We ran r2SCAN ΔSCF on r2SCAN+rVV10 geometries on a C atom (bonded to 3 H and Al; one of 2 alike) of intact adsorbed AlMe2Cl on TiN(111), with a full layer of NH in the places of the next N (coverage 1.08 per nm²) (remark: its lab check passed, but had no case like this; an idealized termination; a bond of the surface opens; the hole is probably overscreened in this small cell) and found that its C 1s binding energy (referenced to the Fermi level, calibrated to one measured line) is 283.58 eV. We ran HISS on a substitutional P impurity at the Ge site paired with a Ge vacancy defect in zincblende SiGe (ordered alloy, total magnetic moment 1 μB for q = 0 and 0 μB for q = -1) (remark: the same atoms are lower as another defect; it has rearranged away from the named sites; a lower electronic state was found; one vibration describes it poorly; such values missed their lab check) and found that its dimensionless Huang–Rhys coupling constant S for the defect relaxing in charge state 0 from its charge -1 geometry is 33, its effective mode energy in charge state 0, one-dimensional 0/-1 configuration coordinate is 13 meV, its dimensionless Huang–Rhys coupling constant S for the defect relaxing in charge state -1 from its charge 0 geometry is 22, its effective mode energy in charge state -1, one-dimensional 0/-1 configuration coordinate is 12 meV and its 0 K emission peak width (FWHM) for capture of a CBM electron by the 0 charge state is 0.07 eV. We ran HSE06 hybrid DFT on S on O's site next to Ti on Hf's site in monoclinic HfO2 [P21/c] (charge +1, spin 1/2, on the O site with 3 Hf at a mean 2.08 Å, about C1 symmetry, nucleus: O with 2 Hf at 2.06 to 2.09 Å, 1 Ti at 2.19 Å and 1 S at 2.27 Å, 2.27 Å from the atom with the most spin) (remark: this charge is never the stable one) and found that its principal component of A(¹⁷O) with the smallest absolute value is -10.3 MHz, its ¹⁷O principal hyperfine coupling constant (middle by magnitude) is -11.8 MHz, its principal component of A(¹⁷O) with the largest absolute value is -167 MHz and its core-polarisation term of the isotropic ¹⁷O HFCC is 44.9 MHz. When the reaction Ru(dmpd)2* → Ru(CH3C(CH)CHC(CH2)CH3)(dmpd)* + H* on Ru(0001) precovered with 7.5 O per nm² (1.59 nm² cell, dmpd: 2,4-dimethylpentadienyl) is calculated with harmonic transition-state theory on RPBE//rev-vdW-DF2 (remark: may be too fast, as any rise to the separated fragments isn't counted; the reactant is unbound in this method, so this means little), the log10 k_fwd (s⁻¹) at 200 °C is 2.8, the log10 k_fwd (s⁻¹) at 300 °C is 4.7 and the log10 k_fwd (s⁻¹) at 400 °C is 6.0. When one impact of a neutral 50 eV Ar atom on β-Si3N4(0001) surface with 6.0 NH2/nm² and 6.0 NH/nm² (incident along the normal, aimed at a point 0.1 Å from the highest Si atom, on a line that passes 0.52 Å from H 0.9 Å above the top and 0.98 Å from N at the top, slab at 0 K) is calculated with PBEsol on r2SCAN geometries (remark: not checked against measurements; a longer run might end differently; one trajectory, not a mean), the E_final − E_initial (relaxed slab + outgoing species at rest vs. untouched slab + free projectile) is 5.14 eV. We ran TASK on r2SCAN+rVV10 geometries on a shorted capacitor of polar (Pca21) ZrO2 (001) between Ti-ended TiN(111) electrodes (8 cation planes thick, rock-salt TiN strained to fit the film, abrupt single-domain model, polarization counted from cubic fluorite, with 1/2 O removed and 1/2 F added for each outermost cation at its top interface, polarized away from the top interface) (remark: not checked against measurements; a band edge is near the Fermi level in r2SCAN+rVV10, so carriers may spill into the film; electrons in the film probably pin an interface's barrier; a band edge is near the Fermi level in r2SCAN+rVV10, so carriers may spill into the film in the reference capacitor; electrons in the film probably pin an interface's barrier in the reference capacitor) and found that its electron barrier shift ΔΦe at the upper interface (nonstoichiometric minus stoichiometric) is -0.06 eV. We ran r2SCAN meta-GGA on cation–anion codoped Pca2₁ ZrO2 (Al on 3.12% of cation sites, Cl on 1.56% of anion sites) (relaxed lattice parameters and positions (zero stress), one Zr31AlO63Cl SQS, no configurational averaging) and found that its average low-frequency dielectric constant at constant strain is 26.3, its κ along the long axis a (static, fixed strain) is 21.2, its static dielectric tensor component ε22 at constant strain is 28.4 and its static dielectric tensor component ε33 at fixed strain, with 3 along the polar axis c is 29.4. When the gas-phase oxidative addition CoCl2 + CH4 → CoH(CH3)Cl2 is calculated with ωB97M-V//ωB97X-D3(BJ), the Eckart tunneling factor at the highest transition state (100 °C, doublet path) is 1.4, the Eckart tunneling factor at the highest transition state (200 °C, doublet path) is 1.2, the Eckart tunneling factor at the highest transition state (300 °C, doublet path) is 1.1 and the Eckart tunneling factor at the highest transition state (400 °C, doublet path) is 1.1.